DFT results

second intermediate for Si-N bond breaking in Si3N4 wet etching by aqueous HF (cluster model Si(NH₂)₂(OH)-NHSiH₃), no further explicit waters, etchant at 1 mol/L, associative path; at this point: adduct
functional: B3LYP-D4/C-PCM
distance between the central Si and the leaving N: 2.049 angstrom
d(Si–F) of the new bond: 1.666 angstrom
angle between the newly bound group and the leaving group at the reaction center: 85 °

amorphous In-Ga-Zn oxide (In:Ga:Zn = 1:3:2), Ga atom (bonded to 4 O; 3.55 Å from the defect) at an O vacancy (charge +2; the missing O was bonded to 1 In, 1 Ga and 2 Zn; nearest metals Ga at 1.9 Å, Zn at 2.3 Å, Zn at 2.3 Å, In at 2.8 Å and Zn at 3.4 Å)
functional: r2SCAN meta-GGA
remark: not checked against measurements; a learned potential made the glass; without the cell's charged background, about 0.2 eV higher per unit of positive charge; with the core hole its sign may differ
initial-state gallium 1s core-electron binding energy minus its mean value in the film without defects: 0.25 eV
initial-state Ga 1s core-level shift (CLS) from the same atom's binding energy in the pristine structure: -0.02 eV

non-crystalline In–Ga–Zn oxide with [In]:[Ga]:[Zn] = 1:1:2, Ga atom (bonded to 4 O; 3.34 Å from the defect) (the lower in coupling of 2 such) at an O vacancy (charge +2; the missing O was bonded to 2 In and 1 Ga; nearest metals In at 2.3 Å, In at 2.3 Å, Ga at 3.2 Å, Ga at 3.3 Å and Ga at 3.3 Å)
functional: r2SCAN meta-GGA
remark: such values missed their lab check; a learned potential made the glass; includes a lasting rearrangement of the glass
⁷¹Ga C_Q: 12.9 MHz
electric field gradient asymmetry parameter: 0.63

(100) surface of Si₀.₅Ge₀.₅ with each dimer capped by OH at silicon and H at germanium, the groups alternating sides along the row, O atom (in C5H13AlO; bonded to C and Al, and to Si of the surface) of reacted AlMe2(OiPr) (turned into C5H14AlO2 (with OH from the slab, on Si)), adsorption density 0.82 nm⁻²
functional: r2SCAN+rVV10
remark: one random arrangement of the alloy; other products may be lower
d(O–C): 1.50 angstrom
d(O–Al): 1.98 angstrom
O(adsorbate)-Si(surface) bond distance: 1.73 angstrom
height relative to the topmost heavy atom of the surface before adsorption: 0.2 angstrom